a free-standing (101) film of 8 cation layers cut from polar orthorhombic (Pca21) HfO2 (polar axis c, with 1 × (Cl⁻ added on the positive face and H⁺ added on the negative face) per 36 Å² cell) was studied in r²SCAN+rVV10 (remark: not checked against measurements), where its cation interlayer relaxation Δd_7,8 vs. bulk (counted from the P+ surface) equals -11.0 %.
Within r²SCAN+rVV10, a vacuum-separated Hf0.5Zr0.5O2 (011) slab containing 8 cation planes and constructed from the non-centrosymmetric orthorhombic structure (space group Pca2_1) (polar axis c, Hf and Zr in alternate planes, at -1.5% biaxial strain, with 1 × (OH⁻ added on the positive face and H⁺ added on the negative face) per 36 Å² cell) (remark: not checked against measurements) is found to have a cation interlayer relaxation Δd_7,8 vs. bulk (counted from the P+ surface) of -8.2 %.
a free-standing ZrO2 slab (parent phase: non-polar orthorhombic Pbcn, orientation: (011), cation layers: 8) (hkl in the 5.0 × 5.6 × 5.2 Å cell setting, 3 H2O/38 Å² adsorbed on each face) was studied in r²SCAN+rVV10 (remark: not checked against measurements; the Pbcn crystal isn't quite a minimum; sensitive to the arrangement of H), where its expansion (+) or contraction (−) of the 7–8 cation layer spacing relative to bulk (numbering starts at the face with the higher vacuum level) equals -1.9 %.